Nb3Mo2Fe [Cmmm] by DFT (r2SCAN) → elastic stiffness C11 289 GPa, elastic stiffness C12 184 GPa, elastic stiffness C13 125 GPa, elastic stiffness C22 289 GPa, elastic stiffness C23 126 GPa, elastic stiffness C33 342 GPa
Fe2Rh [I4/mmm] by DFT (r2SCAN) → elastic stiffness C11 292 GPa, elastic stiffness C12 157 GPa, elastic stiffness C13 159 GPa, elastic stiffness C33 278 GPa, elastic stiffness C44 119 GPa, elastic stiffness C66 112 GPa
TlVO2(SO4)·3H2O [P2_1] by DFT (r2SCAN) → elastic stiffness C46 -1.8 GPa
BaMgAuGa2 [Imm2] by DFT (r2SCAN) → elastic stiffness C44 34.0 GPa, elastic stiffness C55 34.2 GPa, elastic stiffness C66 22.0 GPa
CuCr2O6 [P-1] by r2SCAN+U → elastic stiffness C11 188 GPa, elastic stiffness C12 17.6 GPa, elastic stiffness C13 69.9 GPa, elastic stiffness C22 81.6 GPa, elastic stiffness C23 26.9 GPa, elastic stiffness C33 89.5 GPa
Hf3Ru4Ge [Pmmm] by DFT (r2SCAN) → elastic stiffness C44 138 GPa, elastic stiffness C55 98.8 GPa, elastic stiffness C66 96.1 GPa
Y6Sb2TeSe3 [C2/m] by r2SCAN+rVV10 → elastic stiffness C44 79.0 GPa, elastic stiffness C55 35.4 GPa, elastic stiffness C66 30.2 GPa, elastic stiffness C15 20.5 GPa, elastic stiffness C25 -13.1 GPa, elastic stiffness C35 -11.1 GPa
K2PbRh2O6 [C2/m] by DFT (r2SCAN) → elastic stiffness C44 32.6 GPa, elastic stiffness C55 20.9 GPa, elastic stiffness C66 70.2 GPa, elastic stiffness C15 -7.8 GPa, elastic stiffness C25 13.2 GPa, elastic stiffness C35 5.3 GPa
Sc8Ge3Se4S [R-3m] by DFT (r2SCAN) → elastic stiffness C11 157 GPa, elastic stiffness C12 43.6 GPa, elastic stiffness C13 52.6 GPa, elastic stiffness C33 146 GPa, elastic stiffness C44 67.5 GPa, elastic stiffness C14 -15.0 GPa
ZnZr6N4 [Cmcm] by DFT (r2SCAN) → elastic stiffness C44 93.6 GPa, elastic stiffness C55 116 GPa, elastic stiffness C66 144 GPa
CaLaRh2In4 [Amm2] by DFT (r2SCAN) → elastic stiffness C44 18.8 GPa, elastic stiffness C55 40.2 GPa, elastic stiffness C66 60.8 GPa
CrVTe4 [C2/m] by r2SCAN+rVV10 → elastic stiffness C44 18.7 GPa, elastic stiffness C55 14.7 GPa, elastic stiffness C66 24.3 GPa, elastic stiffness C15 -1.7 GPa, elastic stiffness C25 -6.3 GPa, elastic stiffness C35 -8.8 GPa
Ti6Cr7 [R-3m] by DFT (r2SCAN) → elastic stiffness C11 252 GPa, elastic stiffness C12 160 GPa, elastic stiffness C13 93.5 GPa, elastic stiffness C33 184 GPa, elastic stiffness C44 23.4 GPa, elastic stiffness C14 -4.4 GPa
Na4IrO4 [I4/m] by DFT (r2SCAN) → elastic stiffness C11 94.3 GPa, elastic stiffness C12 20.6 GPa, elastic stiffness C13 35.1 GPa, elastic stiffness C33 110 GPa, elastic stiffness C44 19.4 GPa, elastic stiffness C66 43.5 GPa
NiInTiSe3 [P2_1/m] by DFT (r2SCAN) → elastic stiffness C11 40.8 GPa, elastic stiffness C12 21.4 GPa, elastic stiffness C13 29.2 GPa, elastic stiffness C22 93.5 GPa, elastic stiffness C23 24.6 GPa, elastic stiffness C33 67.3 GPa
Sc3S4 [I4/mmm] by DFT (r2SCAN) → elastic stiffness C11 211 GPa, elastic stiffness C12 32.6 GPa, elastic stiffness C13 28.5 GPa, elastic stiffness C33 202 GPa, elastic stiffness C44 46.6 GPa, elastic stiffness C66 45.8 GPa
LaCuIn [P-62m] by DFT (r2SCAN) → elastic stiffness C11 97.8 GPa, elastic stiffness C12 36.6 GPa, elastic stiffness C13 58.1 GPa, elastic stiffness C33 103 GPa, elastic stiffness C44 41.5 GPa
PdRhF6 [P2_1/c] by DFT (r2SCAN) → elastic stiffness C44 6.4 GPa, elastic stiffness C55 14.0 GPa, elastic stiffness C66 56.2 GPa, elastic stiffness C15 -2.1 GPa, elastic stiffness C25 -2.9 GPa, elastic stiffness C35 10.3 GPa
Pt8Sn [I4/mmm] by DFT (r2SCAN) → elastic stiffness C11 343 GPa, elastic stiffness C12 189 GPa, elastic stiffness C13 224 GPa, elastic stiffness C33 304 GPa, elastic stiffness C44 71.5 GPa, elastic stiffness C66 38.9 GPa
Y4SiTe3 [Cmmm] by r2SCAN+rVV10 → elastic stiffness C44 27.6 GPa, elastic stiffness C55 70.4 GPa, elastic stiffness C66 26.9 GPa
HfTiO4 [P2/c] by DFT (r2SCAN) → elastic stiffness C44 71.0 GPa, elastic stiffness C55 83.7 GPa, elastic stiffness C66 84.1 GPa, elastic stiffness C15 16.8 GPa, elastic stiffness C25 -36.5 GPa, elastic stiffness C35 0.6 GPa
Ga2SbSe4 [P4/nnc] by r2SCAN+rVV10 → elastic stiffness C11 54.5 GPa, elastic stiffness C12 3.5 GPa, elastic stiffness C13 11.2 GPa, elastic stiffness C33 90.9 GPa, elastic stiffness C44 19.6 GPa, elastic stiffness C66 16.3 GPa
BiAlO3 [P2_1/c] by DFT (r2SCAN) → elastic stiffness C46 -8.4 GPa
Ag3FeF8 [P1] by r2SCAN+U → elastic stiffness C11 29.8 GPa, elastic stiffness C12 25.7 GPa, elastic stiffness C13 26.6 GPa, elastic stiffness C22 51.4 GPa, elastic stiffness C23 35.5 GPa, elastic stiffness C33 97.1 GPa
Y8IrZn2 [C2/m] by DFT (r2SCAN) → elastic stiffness C46 3.9 GPa
Si(SO4)2 [C2/m] by r2SCAN+rVV10 → elastic stiffness C46 -0.1 GPa
K2ReF8 [Pnma] by DFT (r2SCAN) → elastic stiffness C44 16.0 GPa, elastic stiffness C55 15.9 GPa, elastic stiffness C66 13.2 GPa
Mg6AlO8 [Fm-3m] by DFT (r2SCAN) → elastic stiffness C11 277 GPa, elastic stiffness C12 86.5 GPa, elastic stiffness C44 85.7 GPa
CsRb3Cd2Pb2 [Pm] by DFT (r2SCAN) → elastic stiffness C11 18.8 GPa, elastic stiffness C12 6.5 GPa, elastic stiffness C13 10.9 GPa, elastic stiffness C22 18.1 GPa, elastic stiffness C23 9.9 GPa, elastic stiffness C33 17.1 GPa
Hf2TiN [Immm] by DFT (r2SCAN) → elastic stiffness C44 95.1 GPa, elastic stiffness C55 60.3 GPa, elastic stiffness C66 94.7 GPa
Sr2Ir4Ga3Sn [P-4m2] by DFT (r2SCAN) → elastic stiffness C11 167 GPa, elastic stiffness C12 79.6 GPa, elastic stiffness C13 104 GPa, elastic stiffness C33 171 GPa, elastic stiffness C44 41.1 GPa, elastic stiffness C66 44.1 GPa
CrGe2F6 [C2/c] by r2SCAN+U+rVV10 (remark: elastically unstable) → elastic stiffness C44 -6.3 GPa, elastic stiffness C55 6.1 GPa, elastic stiffness C66 4.1 GPa, elastic stiffness C15 -0.4 GPa, elastic stiffness C25 1.4 GPa, elastic stiffness C35 3.5 GPa